MnAl3 (I4/mmm), (111) facet | r2SCAN | work function 4.25 eV
MgZnTeSe (Pca21), temperature: 300 | r2SCAN | lattice thermal conductivity along c at 300 K by the Boltzmann equation in r2SCAN 9.98 W/(m K)
Ru3Os (P63/mmc), (30-31) facet | r2SCAN | work function 4.94 eV
Si2BP (I-42d) | an independent-particle absorption spectrum (r²SCAN, shifted to G0W0's gap) (remark: 2.06 eV above the gap) | photon energy at which absorption reaches 1 per μm 3.13 eV